DFT results

Q: What does HSE06 hybrid DFT give for a (110) slab of Cr₂W₆V₃ (space group C2/m, monoclinic) (8.5 Å thin film)?
A: The calculated band-gap energy is 0.00 eV.

Q: What does r2SCAN+D3(BJ) give for ScO (space group R3̄m, rhombohedral)?
A: The calculated band-gap energy is 0.00 eV.

Task: estimate the DFT (PBEsol) result for a (110) slab of CoRu₄Hf₅ (space group P4/mmm, tetragonal) (4.5 Å thin film).
Answer: calculated band-gap energy 0.00 eV

Task: estimate the HISS+SOC result for a (010) slab of AuLaSrSTe₂ (space group Cmcm, orthorhombic) (21.6 Å thin film).
Answer: calculated band-gap energy 1.41 eV